SiH$_2$CH$_3$* → CH$_3$* + SiH$_2$* on Co/Si-terminated CoSi$_2$(110); optB88-vdW//rev-vdW-DF2 (remark: the same calculation in rev-vdW-DF2 missed its lab check); forward barrier E$_a$,fwd, referenced to the adsorbed reactant: 1.18 eV
the reaction SiF3N(CH3)2* → N(CH3)2* + SiF3* on Si-terminated C54-TiSi2(111); r2SCAN+rVV10//rev-vdW-DF2 (remark: the same calculation in rev-vdW-DF2 missed its lab check; the barrier may be too low, as DFT didn't follow the whole path; DFT didn't follow the whole path); forward barrier E$_a$,fwd, referenced to the adsorbed reactant: 0.70 eV; energy of the activated complex relative to the reactant in the gas phase: 0.16 eV
surface reaction CH$_2$C(O)CHCO_ads → CHC(O)CHCO_ads + H_ads on single-crystal Co(0001); optB88-vdW//rev-vdW-DF2 (remark: the same calculation in rev-vdW-DF2 missed its lab check); forward barrier E$_a$,fwd, referenced to the adsorbed reactant: 0.87 eV
CF$_2$C(O)CC(CF)O(a) → CF$_2$C(O)CCO(a) + CF(a) on the copper (111) surface; RPBE//rev-vdW-DF2; forward barrier E$_a$,fwd, referenced to the adsorbed reactant: 1.17 eV
the reaction CH3C(O)O* → CH2C(O)O* + H* on Ru(10-11); rev-vdW-DF2 (remark: this method missed its lab check); forward barrier E$_a$,fwd, referenced to the adsorbed reactant: 0.69 eV
the reaction CCC* → C2* + C* on Co/Si-terminated CoSi(100); RPBE//rev-vdW-DF2; forward barrier E$_a$,fwd, referenced to the adsorbed reactant: 1.25 eV
TiBr* → Ti* + Br* on Al-terminated γ-TiAl(110); r2SCAN+rVV10//rev-vdW-DF2 (remark: the same calculation in rev-vdW-DF2 missed its lab check; the energy of spin polarization is rev-vdW-DF2's; the slab's lower magnetic state isn't used); forward barrier E$_a$,fwd, referenced to the adsorbed reactant: 1.01 eV
the reaction cyclo[CH(O)CHCHCHCH]* → cyclo[CCHCH(O)CHCH]* + H* on Mo(321); r2SCAN+rVV10//rev-vdW-DF2 (remark: the same calculation in rev-vdW-DF2 missed its lab check); forward barrier E$_a$,fwd, referenced to the adsorbed reactant: 0.87 eV
EtCp–SiH$_2$ bond cleavage in adsorbed cyclo[C(CH$_2$CH$_3$)(SiH$_2$)CHCHCHCH] on Si-terminated NiSi$_2$(111) (both fragments adsorbed); RPBE//rev-vdW-DF2; forward barrier E$_a$,fwd, referenced to the adsorbed reactant: 0.95 eV
AlBr$_2$(ads) → AlBr(ads) + Br(ads) on Al-terminated Al$_3$Ta(110); RPBE//rev-vdW-DF2; forward barrier E$_a$,fwd, referenced to the adsorbed reactant: 0.52 eV
the reaction Co(cyclo[C(CHCH3)CHCHCHCH])* → Co* + cyclo[C(CHCH3)CHCHCHCH]* on Al/Co-terminated CoAl(110); r2SCAN+rVV10//rev-vdW-DF2 (remark: the same calculation in rev-vdW-DF2 missed its lab check; the energy of spin polarization is rev-vdW-DF2's; the program warned about an electronic state; may be too high, as its change with spin is borrowed; the barrier may be far too high, as the path may not begin at the reactant's lowest pose; the slab's lower magnetic state isn't used); forward barrier E$_a$,fwd, referenced to the adsorbed reactant: 1.25 eV
the reaction CHCHO* → HCO* + CH* on Ir(111); optB88-vdW//rev-vdW-DF2 (remark: the same calculation in rev-vdW-DF2 missed its lab check); forward barrier E$_a$,fwd, referenced to the adsorbed reactant: 0.69 eV